Computed values

- the reaction Co(iPr-dad)2(g) + 10 H2(g) → Co(s) + 4 HCN(g) + 12 CH4(g), iPr-dad: 1,4-diisopropyl-1,4-diazabutadiene: r²SCAN+rVV10//rev-vdW-DF2 (remark: this method missed its lab check, putting depositions too far uphill) reaction energy from total electronic energies -3.51 eV, thermodynamic driving force as ΔG of reaction at 200 °C, each gas at 1 bar -7.47 eV, thermodynamic driving force as ΔG of reaction at 300 °C, each gas at 1 bar -8.43 eV, thermodynamic driving force as ΔG of reaction at 400 °C, each gas at 1 bar -9.35 eV
- P-4m2 phase of Si3Ge with arsenic substituted for 1.04% of its silicon atoms (3.8×10²⁰ dopants per cm³), ordered alloy, neutral dopants (periodic supercell), site neighbored by 2 Si and 2 Ge, pristine r2SCAN lattice, site symmetry mm2, spin-orbit coupling excluded: HSE06 on r²SCAN geometries (remark: not checked against measurements; another form is close in energy, and other methods may prefer it; the sampled k-points may miss some valleys) penetration of the Fermi level into the conduction band 0.290 eV
- gaseous NbCl5(py), name: pentachloro(pyridine)niobium: binary-encounter-Bethe (BEB) theory on G0W0 levels//ωB97X-D3(BJ) (remark: not checked against measurements) peak electron-impact total ionization cross section (TICS) 35.4 Å², peak position of the electron-impact ionization cross section 70 eV
- RuSi (Pm-3m), free-standing 3.06 nm thick (100) film, 21 atomic layers, both faces Si-terminated, 300 K, current along [011]: DFT (r2SCAN) (remark: not checked against measurements) ballistic electrical conductance per unit width with a rigid -0.2 eV shift of the Fermi level 20.5 G₀/nm, ballistic electrical conductance per unit width with a rigid -0.1 eV shift of the Fermi level 19.6 G₀/nm, ballistic electrical conductance per unit width with a rigid +0.1 eV shift of the Fermi level 17.3 G₀/nm, ballistic electrical conductance per unit width with a rigid +0.2 eV shift of the Fermi level 16.7 G₀/nm
- O vacancy with 2 H atoms added near the interface between orthorhombic Hf0.5Zr0.5O2(100) and amorphous SiO2, d = 1.8 Å from interface 1, in the o-Hf0.5Zr0.5O2 region: DFT (r2SCAN) (remark: one site in one model; the defect moves or rebonds away from this site; the passivant doesn't stay bonded at the defect; not checked against measurements) binding energy (positive if bound) relative to 2 separate atoms of interstitial H 6.2 Å into the orthorhombic Hf0.5Zr0.5O2 (Fermi level at the VBM of orthorhombic Hf0.5Zr0.5O2) 0.26 eV, binding energy (positive if bound) relative to 2 separate atoms of interstitial H 6.2 Å into the orthorhombic Hf0.5Zr0.5O2 (Fermi level at mid-gap of orthorhombic Hf0.5Zr0.5O2) 0.26 eV
- periclase (MgO), substitutional Ti on the Mg site adjacent to interstitial H, charge 0, spin 1/2, about Cs symmetry, nucleus: O with 5 Mg at 2.11 to 2.14 Å and 1 Ti at 2.15 Å, 2.15 Å from the atom with the most spin, mean of 2 alike: hybrid DFT (HSE06) ¹⁷O HFC principal value Aii (lowest in magnitude) -1.73 MHz, principal component of A(¹⁷O) with the second-largest magnitude 2.72 MHz, largest-magnitude principal value of the ¹⁷O hyperfine tensor 3.17 MHz, core spin-polarisation contribution to A_iso(¹⁷O) 0.18 MHz
- beta-Ga2O3 (C2/m) containing 1.6×10²¹ tantalum atoms per cubic centimeter in place of 4.17% of its gallium atoms, neutral impurity under periodic boundary conditions, site surrounded by 6 O, site-symmetry group m (Cs), cell held at the undoped r2SCAN lattice, without spin-orbit coupling: LAK on r²SCAN geometries (remark: not checked against measurements) doping-induced shift of the lowest sublevel of the split conduction band edge (majority spin) -0.093 eV, spectral weight of the lowest sublevel of the split conduction band edge (majority spin) 56 %, energy change from undoped to doped crystal for the second-lowest majority-spin sublevel of the conduction band minimum 0.178 eV, spectral weight of the second-lowest CBM-derived level (majority spin) 42 %
- ZrCp(NMe2)3 adsorbed on amorphous Al2O3 with 7.2 F per nm², coverage 0.45 per nm², intact: RPBE-D3//r²SCAN+rVV10 (remark: not checked against measurements; one small patch, and a learned potential made the glass; the surface is metastable, as it has a lower form; a bond of the surface opens) ΔE_ads (negative means binding) -2.36 eV